Computed values

compound & symmetry & system & expt. & method & remark & result \\
\hline
Ba$_2$PbSn$_3$O$_9$ & P4/mmm & +1% uniaxial strain along [100] & - & DFT-PBE & doubtful & direction-averaged hole mass m$_h$ (harmonic mean) 1.250 m_e \\
Sn$_3$S$_5$Se & P3m1 & -2.25% biaxial strain in the (0001) plane, other dimensions held & - & DFT-PBEsol & - & direction-averaged hole mass m$_h$ (harmonic mean) 0.469 m_e \\
MgAg$_6$Cl$_8$ & Fm$\bar{3}$m & - & - & DFT-PBEsol & - & direction-averaged hole mass m$_h$ (harmonic mean) 0.657 m_e; G$_H$ 8.33 GPa; Young's modulus E in the Hill approximation 23.61 GPa; single-crystal elastic constant C11 65.14 GPa; single-crystal elastic constant C12 38.19 GPa \\
ferroelectric orthorhombic zirconium dioxide & - & -3% biaxial strain in the (001) plane & - & DFT-PBEsol & doubtful & direction-averaged hole mass m$_h$ (harmonic mean) 1.570 m_e \\
ordered In$_{0.375}$Ga$_{0.625}$Se & - & free-standing 2D crystal, -2% biaxial strain in its plane & - & DFT-PBE & - & direction-averaged hole mass m$_h$ (harmonic mean) 7.468 m_e; E$_{strain}$ 6.543 meV/atom; mean in-plane 2D stress (positive = tensile) -1.644 N/m \\
YScTa$_2$O$_8$ & P2 & +1.6% biaxial strain in the (001) plane & - & DFT-PBE & doubtful & direction-averaged hole mass m$_h$ (harmonic mean) 2.641 m_e \\
BaSrZr$_2$O$_6$ & Pmm2 & -3% uniaxial strain along [001] & - & DFT (LDA) & doubtful & direction-averaged hole mass m$_h$ (harmonic mean) 1.201 m_e \\
Zr$_3$Si$_5$C$_8$ & P3m1 & +1% uniaxial strain along [0001] & - & DFT-PBE & - & direction-averaged hole mass m$_h$ (harmonic mean) 0.369 m_e; E$_{strain}$ 1.285 meV/atom; uniaxial stress (tension positive) 3.333 GPa \\
NaLaHf$_2$O$_6$ & P4/mmm & - & - & PBEsol+U & doubtful & direction-averaged hole mass m$_h$ (harmonic mean) 1.628 m_e \\
AgAu$_3$O$_2$ & R$\bar{3}$m & +1.5% biaxial strain in the (0001) plane, other dimensions held & - & revPBE & - & direction-averaged hole mass m$_h$ (harmonic mean) 0.473 m_e; E$_{strain}$ 3.810 meV/atom; average of the two in-plane principal stresses (tension taken as positive) 1.933 GPa \\
CuBr & Fm-3m & - & CuBr (F-43m): hole mass 1.4 m_e (weighted average) & DFT-r2SCAN & - & direction-averaged hole mass m$_h$ (harmonic mean) 0.700 m_e; G$_H$ 14.26 GPa; Young's modulus E in the Hill approximation 39.62 GPa; single-crystal elastic constant C11 75.78 GPa; single-crystal elastic constant C12 51.28 GPa \\
CdInAlO$_4$ & R3m & +2% uniaxial strain along [11-20], other dimensions held & - & PBEsol+D3 & doubtful: the differences between the cells may be largely numerical noise or rounding & direction-averaged hole mass m$_h$ (harmonic mean) 2.779 m_e \\
MgCdPb2O4 & I4mm & +1.6% biaxial strain in the (001) plane & - & r2SCAN+rVV10+SOC & - & direction-averaged hole mass m$_h$ (harmonic mean) 1.015 m_e \\
W$_2$Mo$_2$SSe$_7$ & P3m1 & -2.4% biaxial strain in the (0001) plane, other dimensions held & - & optB88-vdW & - & direction-averaged hole mass m$_h$ (harmonic mean) 1.275 m_e \\
MgPb$_3$Cd$_2$O$_6$ & P4mm & at 3 GPa & - & rev-vdW-DF2 & - & direction-averaged hole mass m$_h$ (harmonic mean) 1.098 m_e \\
ordered Ge$_{1.5}$Sn$_{1.5}$N$_4$ & P$\bar{6}$ & - & - & DFT (LDA) & doubtful & direction-averaged hole mass m$_h$ (harmonic mean) 2.291 m_e \\
In$_3$GaSe$_3$S & - & free-standing 2D crystal & - & DFT-PBEsol & doubtful & direction-averaged hole mass m$_h$ (harmonic mean) 7.500 m_e \\
wurtzite CdTe & P63mc & - & CdTe (F-43m): shear modulus 14 GPa (polycrystal, 298 K); CdTe (zincblende, F-43m): hole mass 0.66 m_e (77 K), Young's modulus 37 GPa & DFT-PBE & - & direction-averaged hole mass m$_h$ (harmonic mean) 0.173 m_e; G$_H$ 12.92 GPa; Young's modulus E in the Hill approximation 34.52 GPa; single-crystal elastic constant C11 53.14 GPa; single-crystal elastic constant C12 28.25 GPa \\
SnGeSi$_2$O$_8$ & P1 & -2.4% biaxial strain in the (001) plane & - & DFT-PBEsol & doubtful & direction-averaged hole mass m$_h$ (harmonic mean) 3.066 m_e \\
cubic LaAlO3 & Pm-3m & -3% uniaxial strain along [110] & - & WC & doubtful & direction-averaged hole mass m$_h$ (harmonic mean) 0.905 m_e \\
W$_2$MoS$_6$ & - & free-standing 2D crystal, -1% biaxial strain in its plane & - & DFT-PBEsol & - & direction-averaged hole mass m$_h$ (harmonic mean) 0.488 m_e; E$_{strain}$ 3.593 meV/atom; mean in-plane 2D stress (positive = tensile) -1.890 N/m \\
Li$_2$GaAlO$_4$ & C2/m & +1.5% biaxial strain in the (010) plane & - & DFT-PBEsol & - & direction-averaged hole mass m$_h$ (harmonic mean) 1.138 m_e; E$_{strain}$ 3.264 meV/atom; average of the two in-plane principal stresses (tension taken as positive) 4.460 GPa \\
YGa3Al2N6 & P3m1 & - & - & DFT-PBE & - & direction-averaged hole mass m$_h$ (harmonic mean) 0.716 m_e \\
monoclinic zinc tungstate & - & +4.5% shear strain between [100] and [010] & - & DFT-PBEsol & doubtful & direction-averaged hole mass m$_h$ (harmonic mean) 1.091 m_e \\